Computed values

We ran r²SCAN on r²SCAN+rVV10 geometries on a surface W atom (bonded to 10 W, and to P of the adsorbate; level with the adsorbate-free surface's top heavy atom; one of 2 alike) beside reacted PH3 (split into HP (on W) and 2 × H (on W)) on clean (110) surface of tungsten (coverage 0.88 per nm²) (remark: other products may be lower) and found that its ground-state q_Bader(W) is 0.11 e, its Bader charge on W in the core-hole state, including the charge of the hole is -0.49 e and its CLS_max − CLS_min for W 4f7/2 over like atoms (initial state) is 0.23 eV.